H2PO4⁻-induced Si–O bond scission in Si(CH3)3–OSiH3 (low-k OSG cluster model) in aqueous solution, 3 further explicit waters, etchant at 1 mol/L, direct path with no adduct by ωB97M-V/C-PCM//B3LYP-D4 (remark: this method missed its lab check; the change with temperature is unreliable) => base-10 logarithm of the per-bond Eyring rate in s⁻¹ at 80 °C and an etchant concentration of 1 mol L⁻¹ -6.1, base-10 logarithm of the per-bond Eyring rate in s⁻¹ at 160 °C and an etchant concentration of 1 mol L⁻¹ -4.4